compound  method  remark  surface reaction energy ΔE, each adsorbate in its own cell [eV]
decomposition of adsorbed MoF4 to adsorbed MoF3 and adsorbed F on the silicon-terminated (10-11) face of hexagonal MoSi2  optB88-vdW//rev-vdW-DF2  this method puts whole depositions too far uphill; the surface itself rearranges; a bond is so stretched that an adsorbate may be little more than its pieces  -1.29
elementary step Mo(NH3)* → Mo(NH2)* + H* on β-Mo2N(001) (Mo/N termination)  rev-vdW-DF2  this method puts whole depositions too far uphill  -0.56